monoclinic Sn$_{6}$AsTe$_{3}$Se$_{2}$ (C2/m) / r2SCAN+rVV10 / reflectance at a wavelength of 450 nm 69 % / reflectance at a wavelength of 550 nm 72 % / reflectance at a wavelength of 633 nm 73 % / reflectance at a wavelength of 650 nm 72 %
SrRhC2 (Amm2) / r2SCAN meta-GGA / reflectance at a wavelength of 450 nm 41 % / reflectance at a wavelength of 550 nm 48 % / reflectance at a wavelength of 633 nm 43 % / reflectance at a wavelength of 650 nm 42 %
tetragonal Mg$_{4}$NiPt$_{5}$ (P4/mmm) / r2SCAN meta-GGA / reflectance at a wavelength of 450 nm 57 % / reflectance at a wavelength of 550 nm 60 % / reflectance at a wavelength of 633 nm 64 % / reflectance at a wavelength of 650 nm 64 %
tetragonal Ca$_{2}$HfPt$_{4}$Ga$_{3}$ (P-4m2) / r2SCAN meta-GGA / reflectance at a wavelength of 450 nm 47 % / reflectance at a wavelength of 550 nm 50 % / reflectance at a wavelength of 633 nm 60 % / reflectance at a wavelength of 650 nm 61 %
Y4ZrAl5 (P4/mmm) / r2SCAN meta-GGA / reflectance at a wavelength of 450 nm 57 % / reflectance at a wavelength of 550 nm 60 % / reflectance at a wavelength of 633 nm 61 % / reflectance at a wavelength of 650 nm 61 %
tetragonal Ni$_{2}$ZnGa$_{2}$ (P4/mbm) / r2SCAN meta-GGA / reflectance at a wavelength of 450 nm 48 % / reflectance at a wavelength of 550 nm 58 % / reflectance at a wavelength of 633 nm 61 % / reflectance at a wavelength of 650 nm 61 %
Fe5Ir (P4/mmm) / r2SCAN meta-GGA / reflectance at a wavelength of 450 nm 51 % / reflectance at a wavelength of 550 nm 52 % / reflectance at a wavelength of 633 nm 53 % / reflectance at a wavelength of 650 nm 54 %
Cs3MnH6 (Fm-3m) / r2SCAN meta-GGA / reflectance at a wavelength of 450 nm 10 % / reflectance at a wavelength of 550 nm 7 % / reflectance at a wavelength of 633 nm 6 % / reflectance at a wavelength of 650 nm 6 %
monoclinic VNi$_{4}$Zn (C2/m) / r2SCAN meta-GGA / reflectance at a wavelength of 450 nm 66 % / reflectance at a wavelength of 550 nm 67 % / reflectance at a wavelength of 633 nm 67 % / reflectance at a wavelength of 650 nm 67 %
Ca2Ir3PdSi4 (P-4m2) / r2SCAN meta-GGA / reflectance at a wavelength of 450 nm 47 % / reflectance at a wavelength of 550 nm 60 % / reflectance at a wavelength of 633 nm 66 % / reflectance at a wavelength of 650 nm 67 %
trigonal SrMnSbO$_{6}$ (P312) / r2SCAN+U / reflectance at a wavelength of 450 nm 14 % / reflectance at a wavelength of 550 nm 11 % / reflectance at a wavelength of 633 nm 11 % / reflectance at a wavelength of 650 nm 11 %
BaNi2SbAs (I4mm) / r2SCAN meta-GGA / reflectance at a wavelength of 450 nm 29 % / reflectance at a wavelength of 550 nm 35 % / reflectance at a wavelength of 633 nm 41 % / reflectance at a wavelength of 650 nm 42 %
BaAg2Ga2 (P4/nmm) / r2SCAN meta-GGA / reflectance at a wavelength of 450 nm 63 % / reflectance at a wavelength of 550 nm 70 % / reflectance at a wavelength of 633 nm 68 % / reflectance at a wavelength of 650 nm 68 %
ScZrRuGa (P4mm) / r2SCAN meta-GGA / reflectance at a wavelength of 450 nm 54 % / reflectance at a wavelength of 550 nm 56 % / reflectance at a wavelength of 633 nm 58 % / reflectance at a wavelength of 650 nm 59 %
tetragonal Sr$_{2}$Pd$_{3}$AlSi$_{4}$ (P-4m2) / r2SCAN meta-GGA / reflectance at a wavelength of 450 nm 35 % / reflectance at a wavelength of 550 nm 50 % / reflectance at a wavelength of 633 nm 58 % / reflectance at a wavelength of 650 nm 60 %
B<sub>2</sub>C<sub>2</sub>Tm (P4/mbm) / r2SCAN meta-GGA / reflectance at a wavelength of 450 nm 21 % / reflectance at a wavelength of 550 nm 27 % / reflectance at a wavelength of 633 nm 47 % / reflectance at a wavelength of 650 nm 47 %
Ba2Rh2Zn3 (C2/m) / r2SCAN meta-GGA / reflectance at a wavelength of 450 nm 51 % / reflectance at a wavelength of 550 nm 54 % / reflectance at a wavelength of 633 nm 54 % / reflectance at a wavelength of 650 nm 54 %
Sr6Ag2Ga (Fmmm) / r2SCAN meta-GGA / reflectance at a wavelength of 450 nm 41 % / reflectance at a wavelength of 550 nm 71 % / reflectance at a wavelength of 633 nm 70 % / reflectance at a wavelength of 650 nm 69 %
tetragonal NiRhO$_{4}$ (I4$_{1}$md) / r2SCAN+U / reflectance at a wavelength of 450 nm 23 % / reflectance at a wavelength of 550 nm 38 % / reflectance at a wavelength of 633 nm 43 % / reflectance at a wavelength of 650 nm 43 %
cubic Sr$_{4}$P (Pm-3m) / r2SCAN+rVV10 / reflectance at a wavelength of 450 nm 39 % / reflectance at a wavelength of 550 nm 34 % / reflectance at a wavelength of 633 nm 29 % / reflectance at a wavelength of 650 nm 29 %
orthorhombic Ni$_{5}$Cu (Cmmm) / r2SCAN meta-GGA / reflectance at a wavelength of 450 nm 64 % / reflectance at a wavelength of 550 nm 67 % / reflectance at a wavelength of 633 nm 70 % / reflectance at a wavelength of 650 nm 70 %
Sc3Mg3Pd2Au (P-62m) / r2SCAN meta-GGA / reflectance at a wavelength of 450 nm 52 % / reflectance at a wavelength of 550 nm 58 % / reflectance at a wavelength of 633 nm 67 % / reflectance at a wavelength of 650 nm 68 %
tetragonal Ba$_{4}$Mg$_{3}$Au (P4/mmm) / r2SCAN meta-GGA / reflectance at a wavelength of 450 nm 49 % / reflectance at a wavelength of 550 nm 50 % / reflectance at a wavelength of 633 nm 46 % / reflectance at a wavelength of 650 nm 45 %
SrZn3In (I4mm) / r2SCAN meta-GGA / reflectance at a wavelength of 450 nm 51 % / reflectance at a wavelength of 550 nm 68 % / reflectance at a wavelength of 633 nm 65 % / reflectance at a wavelength of 650 nm 64 %
tetragonal Fe$_{5}$Pt$_{4}$ (I4/mmm) / r2SCAN meta-GGA / reflectance at a wavelength of 450 nm 62 % / reflectance at a wavelength of 550 nm 61 % / reflectance at a wavelength of 633 nm 61 % / reflectance at a wavelength of 650 nm 60 %
Ca5Zn4Ga (P4/mmm) / r2SCAN meta-GGA / reflectance at a wavelength of 450 nm 58 % / reflectance at a wavelength of 550 nm 55 % / reflectance at a wavelength of 633 nm 49 % / reflectance at a wavelength of 650 nm 51 %
cubic PdAgAuBi (F-43m) / r2SCAN meta-GGA / reflectance at a wavelength of 450 nm 58 % / reflectance at a wavelength of 550 nm 65 % / reflectance at a wavelength of 633 nm 63 % / reflectance at a wavelength of 650 nm 61 %
hexagonal Hf$_{5}$In$_{3}$B (P6$_{3}$/mcm) / r2SCAN meta-GGA / reflectance at a wavelength of 450 nm 49 % / reflectance at a wavelength of 550 nm 49 % / reflectance at a wavelength of 633 nm 53 % / reflectance at a wavelength of 650 nm 54 %
hexagonal ZrIr$_{6}$Si$_{4}$ (P-6m2) / r2SCAN meta-GGA / reflectance at a wavelength of 450 nm 47 % / reflectance at a wavelength of 550 nm 50 % / reflectance at a wavelength of 633 nm 50 % / reflectance at a wavelength of 650 nm 50 %
monoclinic NiRh$_{3}$Se$_{8}$ (C2/m) / r2SCAN+rVV10 / reflectance at a wavelength of 450 nm 50 % / reflectance at a wavelength of 550 nm 51 % / reflectance at a wavelength of 633 nm 50 % / reflectance at a wavelength of 650 nm 51 %
orthorhombic Nb$_{3}$SnH$_{2}$ (Ama2) / r2SCAN meta-GGA / reflectance at a wavelength of 450 nm 57 % / reflectance at a wavelength of 550 nm 58 % / reflectance at a wavelength of 633 nm 57 % / reflectance at a wavelength of 650 nm 57 %
tetragonal SrAg$_{2}$InS$_{4}$ (I-42m) / r2SCAN meta-GGA / reflectance at a wavelength of 450 nm 28 % / reflectance at a wavelength of 550 nm 22 % / reflectance at a wavelength of 633 nm 19 % / reflectance at a wavelength of 650 nm 19 %